Computed values

Crystal, Case, Method, Remark, log10 of the forward rate constant in site⁻¹ s⁻¹ at 200 °C and unit coverages, log10 of the forward rate constant in site⁻¹ s⁻¹ at 300 °C and unit coverages, log10 of the forward rate constant in site⁻¹ s⁻¹ at 400 °C and unit coverages, "lg(k_rev/s⁻¹) at 300 °C, site-normalised, unit coverages"
Langmuir–Hinshelwood step H2* + Cl* → HCl* + H* on the (321) surface of Mo precovered with 7.2 Cl per nm², cell cross-section 1.11 nm^2, harmonic transition-state theory on RPBE//rev-vdW-DF2, "the barrier may be too high, as the path starts above the reactants' lowest state", -5.5, -2.3, -0.1, 4.0
reaction Ru(EtCp)(dmpd)* + H* → Ru(dmpd)* + EtCpH* on Ru(10-11), "EtCpH: 1-ethylcyclopentadiene, dmpd: 2,4-dimethylpentadienyl", harmonic transition-state theory on r²SCAN+rVV10//rev-vdW-DF2, "the same calculation in rev-vdW-DF2 missed its lab check on barriers; the path may rise further; only an estimate, as no saddle converged", -0.4, 2.2, 3.9, -23.1